| Formula | Space group | Case | Theory | Result |
|---|---|---|---|---|
| AlBP2 | #115 | under biaxial strain of -2.25% in the (110) plane, other dimensions fixed | PBEsol | lowest zone-centre optic mode frequency (negative when imaginary) 163.9 cm^-1 |
| B2 MgAg | - | (001)-plane biaxial strain: +1.5% | EAM (force field) | E(ε) − E(0) -0.158 meV atom⁻¹; avg. in-plane stress (+ = tension) -0.046 GPa |